{"compound": "reduced-density amorphous InGaZnO4 (ρ = 4.75 g cm⁻³)", "system": "H atom (neighbours In at 1.72 Å (which has 4 O); nearest O at 2.83 and 2.94 Å) at interstitial H (charge -1; as H on metal; nearest metals In at 1.7 Å, Zn at 3.2 Å, Ga at 3.4 Å, Ga at 3.7 Å and Zn at 3.8 Å)", "method": "HSE06 on r2SCAN geometries", "remark": "such values missed their lab check, which had only other elements; a learned potential made the glass; usually not the lowest form at this charge", "C_Q (e²qQ/h) of ²H [MHz]": 0.061, "η (EFG)": 0.05}